Simulation summary

Crystal, Space group, Case, Functional, Remark, Result
wurtzite GaN, P63mc, "interstitial Ta, charge +3, no free-carrier scattering, 1e20 defects/cm³, averaged over directions", PBEsol (partly with r2SCAN force constants) + T-matrix and Boltzmann transport, "the same calculation in r2SCAN missed its lab check on dopants that give free carriers; the defect's scattering is probably a little low; rough, as a distortion around the defect is nearly unstable", lattice contribution to the thermal conductivity at 200 K 47.9 W/mK; lattice contribution to the thermal conductivity at 400 K 36.6 W/mK; lattice contribution to the thermal conductivity at 600 K 30.5 W/mK
theta-aluminium oxide, -, "F at the O position, 3-coordinate O site, mean O–Al bond length 1.79 Å, spin-only moments 0 μB (charge +1) and 1 μB (charge 0), charge +1 in a higher-lying local minimum", DD-r2SCAN, one charge is never the lowest (negative U), "generalized coordinate change ΔQ, charge states +1/0 3.05 amu^½ Å; max. atomic displacement, +1/0 0.47 Å"
cubic indium sesquioxide, -, "defect pair of Hf at the In position and the In vacancy, charge -1, spin 1/2, on the In site with 6 O at a mean 2.18 Å and the In site with 6 O at a mean 2.19 Å, about C1 symmetry, nucleus: Hf with 6 O at 1.97 to 2.24 Å, part of the defect, 5.39 Å from the atom with the most spin", HSE06, this charge is never the stable one; the isotropic part lacks core polarization, hafnium-177 hyperfine interaction tensor eigenvalue closest to zero 0.01 MHz; ¹⁷⁷Hf principal hyperfine coupling constant (middle by magnitude) -0.04 MHz; principal component of A(¹⁷⁷Hf) with the largest absolute value -0.05 MHz
ZnTe (zinc telluride), "F-43m, No. 216", "H at an interstitial site, total magnetic moment 0 μB for q = +1 and 1 μB for q = 0", DD-r2SCAN, one charge is never the lowest (negative U); such values missed their lab check, "structural relaxation energy of the q = +1 state from the atomic positions of the q = 0 state 0.73 eV; Huang–Rhys factor in charge state +1, starting from the geometry of charge state 0 34; ħω_eff, charge state q = +1, along the +1/0 configuration coordinate 21 meV; structural relaxation energy of the q = 0 state from the atomic positions of the q = +1 state 0.76 eV; Huang–Rhys factor in charge state 0, starting from the geometry of charge state +1 36; ħω_eff, charge state q = 0, along the +1/0 configuration coordinate 21 meV"
(-111)-oriented monoclinic ZrO₂ after surface hydroxylation (4.5 × 10¹⁴ OH/cm² in bridging sites), -, "F atom (bonded to C; one of 7 alike) of intact adsorbed octafluorocyclobutane, at a coverage of 0.75/nm²", r2SCAN+rVV10, -, fluorine–carbon bond length 1.34 Å; height h above the top non-H atom of the adsorbate-free slab 3.8 Å
Si vacancy defect near the (001) Si/HfO₂ interface, -, "8.5 Å into the Si from interface 2, the lower (001) face of Si against HfO2, at a site bonded to 4 Si", HSE06, one site in one model; a nearby site is lower; a lower state of another sort isn't counted; this method missed its lab check, thermodynamic charge-state transition energy (+1/0) from the top of the silicon valence band 0.12 eV; energy from the +1/0 defect level up to the conduction band minimum of silicon 1.01 eV; thermodynamic transition level ε(+1/0) relative to the valence band maximum of amorphous HfO₂ 2.89 eV; trap level (+1/0) below EC of a-HfO₂ 2.67 eV; thermodynamic charge-state transition energy (-1/-2) from the top of the silicon valence band 1.07 eV; energy from the -1/-2 defect level up to the conduction band minimum of silicon 0.06 eV
amorphous SiO₂ with 4.1 Si-CH₃ per nm², -, "one impact of a neutral 5 eV H atom, incident along the normal, aimed at a point 0.1 Å from the highest Si atom, on a line that passes 1.28 Å from H 1.7 Å above the top and 1.40 Å from C 0.8 Å above the top, slab at 0 K, at the moment of the greatest force on the projectile", r2SCAN molecular dynamics, "one trajectory, not a mean; a learned potential made the glass", force experienced by the projectile 14.1 eV/Å; separation between the projectile and its nearest Si neighbour 1.17 Å; depth of the impinging particle referenced to the topmost atom of the host (positive downwards) -0.66 Å; projectile KE 0.79 eV
amorphous Ga-Zn-O with Ga:Zn = 1:1, -, "Ga atom (bonded to 4 O; 2.44 Å from the defect) at interstitial H (charge -1; as a hydroxyl; nearest metals Zn at 2.2 Å, Zn at 2.3 Å, Ga at 2.4 Å, Ga at 2.5 Å and Zn at 2.6 Å)", r2SCAN, "not checked against measurements; a learned potential made the glass; metals trap two of the electrons; includes a lasting rearrangement of the glass; without the cell's charged background, about 0.2 eV higher per unit of positive charge; with the core hole its sign may differ", "initial-state contribution to the Ga 1s binding energy shift from the average over Ga atoms in the defect-free film 0.56 eV; Ga 1s binding energy shift in the initial-state approximation, relative to the same atom without the defect 0.64 eV"
H₁₂Si₁₀₈ model of a-Si:H with 10% H, -, "reaction Si-Si + CH3OH → Si-OCH3 + H-Si of one molecule with one Si-Si bond, at one 2.45 Å bond picked for a low transition state, with the attacked Si bonded to 1 H and 3 Si, and the leaving Si to 4 Si at angles of 109°, 119° and 122° to the bond", PBE0-D3(BJ) on r2SCAN+rVV10 geometries, "barely checked against measurements; a learned potential made the glass; probably about 0.2 eV too low, to judge by coupled cluster on molecules", ΔE‡ relative to the molecule's lowest minimum beside the bond 1.02 eV
CH₃CHCC(ads) → CH₃CCC(ads) + H(ads) on CoSi₂(110) with mixed Co/Si termination, -, -, optB88-vdW//rev-vdW-DF2, not checked against measurements, ΔrE for separately adsorbed species 0.09 eV
Nb (columbium), "Im-3m, No. 229", "tensile loading in the [111] direction, uniaxial stress state", r2SCAN, -, "min. phonon freq. (20% tensile strain, small-supercell q-points, excl. Γ acoustic modes, imaginary if < 0) 2.48 THz; min. phonon freq. (27.5% tensile strain, small-supercell q-points, excl. Γ acoustic modes, imaginary if < 0) 1.59 THz"
"Pca2₁ ZrO₂ with 3.12% Be on cation sites, compensated by vacancies on 1.56% of O sites", -, "biaxially strained (0%) (001) film, single Zr₃₁BeO₆₃ SQS, coherent polarization reversal by exchange of the polar and nonpolar spacer layers", r2SCAN+rVV10, -, mean anion travel with respect to the cation sublattice 0.493 Å; path-averaged effective charge of an anion -2.02 e
wurtzite zinc monoxide, -, "defect pair of Mg at the Zn position and Sn at the Zn position, charge +1, spin 1/2, about Cs symmetry, nucleus: Zn with 4 O at 1.94 to 2.04 Å, 3.31 Å from the atom with the most spin, mean of 2 alike", HSE06, probably depends on the cell's size; the isotropic part lacks core polarization, zinc-67 hyperfine interaction along the principal axis of weakest coupling 18.0 MHz; intermediate-magnitude principal value of the ⁶⁷Zn hyperfine tensor 18.1 MHz; principal component of A(⁶⁷Zn) with the largest absolute value 18.8 MHz
amorphous In-Ga-O with In:Ga = 2:1, -, "Ga atom (bonded to 5 O at 1.88 to 2.06 Å), quenched sample no. 4, free of defects", r2SCAN, such values missed their lab check; a learned potential made the glass, ⁷¹Ga quadrupolar coupling constant C_Q -23.8 MHz; EFG tensor asymmetry 0.42
"sphalerite-structure GaN:(Mg,Ge) with 8.33 at.% Mg and 8.33 at.% Ge relative to all cations", -, "fully relaxed, single Ga₄₀Mg₄Ge₄N₄₈ SQS", r2SCAN, not checked against measurements, E − Ewz -0.3 meV per formula unit
"Sc-doped GaAs (F-43m, 6.25% of Ga sites substituted, 1.4×10²¹ cm⁻³)", -, "regularly spaced neutral dopants, constrained to the pristine r2SCAN cell", r2SCAN, -, mean stress-free linear lattice strain 0.569 %; solute lattice expansion coefficient (linear strain per solute number density) 4.14 Å³